With r²SCAN+rVV10, we obtain for melt-quenched amorphous Si0.73Al0.27O0.61N0.84 (remark: a learned potential made the glass) a specific heat capacity in the harmonic approximation at 500 K of 0.972 J/(g K) and a specific heat capacity in the harmonic approximation at 600 K of 1.04 J/(g K).
Calculations on amorphous Ni65Zn35 with r2SCAN meta-GGA (remark: a learned potential made the glass; some cells are partly ordered) yield a specific heat capacity in the harmonic approximation at 100 K of 0.243 J/(g K), a specific heat capacity in the harmonic approximation at 150 K of 0.315 J/(g K), a specific heat capacity in the harmonic approximation at 200 K of 0.351 J/(g K), a specific heat capacity in the harmonic approximation at 250 K of 0.370 J/(g K), a specific heat capacity in the harmonic approximation at 300 K of 0.381 J/(g K) and a specific heat capacity in the harmonic approximation at 400 K of 0.393 J/(g K).
Calculations on a-Fe53Co31B16 (at.%) with r2SCAN meta-GGA (remark: a learned potential made the glass) yield a specific heat capacity in the harmonic approximation at 100 K of 0.232 J/(g K), a specific heat capacity in the harmonic approximation at 150 K of 0.328 J/(g K), a specific heat capacity in the harmonic approximation at 200 K of 0.384 J/(g K), a specific heat capacity in the harmonic approximation at 250 K of 0.418 J/(g K), a specific heat capacity in the harmonic approximation at 300 K of 0.440 J/(g K) and a specific heat capacity in the harmonic approximation at 400 K of 0.465 J/(g K).
With r²SCAN+rVV10, we obtain for melt-quenched amorphous ZrO2–La2O3–TiO2 (62.4 mol% ZrO2, 15.6 mol% La2O3, 22 mol% TiO2) (remark: a learned potential made the glass) a specific heat capacity in the harmonic approximation at 100 K of 0.182 J/(g K), a specific heat capacity in the harmonic approximation at 150 K of 0.277 J/(g K), a specific heat capacity in the harmonic approximation at 200 K of 0.350 J/(g K), a specific heat capacity in the harmonic approximation at 250 K of 0.402 J/(g K), a specific heat capacity in the harmonic approximation at 300 K of 0.439 J/(g K) and a specific heat capacity in the harmonic approximation at 400 K of 0.486 J/(g K).
With r²SCAN+rVV10, we obtain for amorphous Si36B35Y29 oxide (remark: a learned potential made the glass) a specific heat capacity in the harmonic approximation at 100 K of 0.240 J/(g K), a specific heat capacity in the harmonic approximation at 150 K of 0.364 J/(g K), a specific heat capacity in the harmonic approximation at 200 K of 0.465 J/(g K), a specific heat capacity in the harmonic approximation at 250 K of 0.549 J/(g K), a specific heat capacity in the harmonic approximation at 300 K of 0.618 J/(g K) and a specific heat capacity in the harmonic approximation at 400 K of 0.723 J/(g K).
With r2SCAN meta-GGA, we obtain for amorphous Ni54Si27Zr19 (remark: a learned potential made the glass) a specific heat capacity in the harmonic approximation at 100 K of 0.228 J/(g K), a specific heat capacity in the harmonic approximation at 150 K of 0.310 J/(g K), a specific heat capacity in the harmonic approximation at 200 K of 0.355 J/(g K), a specific heat capacity in the harmonic approximation at 250 K of 0.381 J/(g K), a specific heat capacity in the harmonic approximation at 300 K of 0.398 J/(g K) and a specific heat capacity in the harmonic approximation at 400 K of 0.415 J/(g K).
Calculations on melt-quenched amorphous Al2O3–BaO–HfO2 (52.7 mol% Al2O3, 26 mol% BaO, 21.4 mol% HfO2) with r²SCAN+rVV10 (remark: a learned potential made the glass) yield a specific heat capacity in the harmonic approximation at 500 K of 0.586 J/(g K) and a specific heat capacity in the harmonic approximation at 600 K of 0.612 J/(g K).
Calculations on a-Mg61Ta32Ni7 (at.%) with r2SCAN meta-GGA (remark: a learned potential made the glass; the alloy has partly unmixed; some cells are partly ordered) yield a specific heat capacity in the harmonic approximation at 500 K of 0.317 J/(g K) and a specific heat capacity in the harmonic approximation at 600 K of 0.319 J/(g K).
Calculations on melt-quenched amorphous Ge17Si41Te42 (at.%) with r²SCAN+rVV10 (remark: a learned potential made the glass) yield a specific heat capacity in the harmonic approximation at 500 K of 0.310 J/(g K) and a specific heat capacity in the harmonic approximation at 600 K of 0.313 J/(g K).
Calculations on melt-quenched amorphous Ge33As12Se55 (at.%) with r²SCAN+rVV10 (remark: a learned potential made the glass) yield a specific heat capacity in the harmonic approximation at 500 K of 0.320 J/(g K) and a specific heat capacity in the harmonic approximation at 600 K of 0.322 J/(g K).
Calculations on a-Ni88P12 (at.%) with r2SCAN meta-GGA (remark: a learned potential made the glass; some cells are partly ordered) yield a specific heat capacity in the harmonic approximation at 500 K of 0.435 J/(g K) and a specific heat capacity in the harmonic approximation at 600 K of 0.440 J/(g K).
Calculations on melt-quenched amorphous Ge28Se20S52 (at.%) with r²SCAN+rVV10 (remark: a learned potential made the glass) yield a specific heat capacity in the harmonic approximation at 500 K of 0.453 J/(g K) and a specific heat capacity in the harmonic approximation at 600 K of 0.459 J/(g K).
With r²SCAN+rVV10, we obtain for melt-quenched amorphous As9Te40Se51 (at.%) (remark: a learned potential made the glass) a specific heat capacity in the harmonic approximation at 100 K of 0.199 J/(g K), a specific heat capacity in the harmonic approximation at 150 K of 0.225 J/(g K), a specific heat capacity in the harmonic approximation at 200 K of 0.237 J/(g K), a specific heat capacity in the harmonic approximation at 250 K of 0.242 J/(g K), a specific heat capacity in the harmonic approximation at 300 K of 0.246 J/(g K) and a specific heat capacity in the harmonic approximation at 400 K of 0.249 J/(g K).
With r²SCAN+rVV10, we obtain for amorphous Si75B25 oxynitride with 51% N (remark: a learned potential made the glass) a specific heat capacity in the harmonic approximation at 500 K of 1.01 J/(g K) and a specific heat capacity in the harmonic approximation at 600 K of 1.09 J/(g K).
With r²SCAN+rVV10, we obtain for melt-quenched amorphous Ge22S78 (at.%) (remark: a learned potential made the glass) a specific heat capacity in the harmonic approximation at 500 K of 0.578 J/(g K) and a specific heat capacity in the harmonic approximation at 600 K of 0.587 J/(g K).
Calculations on melt-quenched amorphous SiO2–Na2O–Al2O3 (58.2 mol% SiO2, 22.7 mol% Na2O, 19.1 mol% Al2O3) with r²SCAN+rVV10 (remark: a learned potential made the glass) yield a specific heat capacity in the harmonic approximation at 500 K of 1.02 J/(g K) and a specific heat capacity in the harmonic approximation at 600 K of 1.07 J/(g K).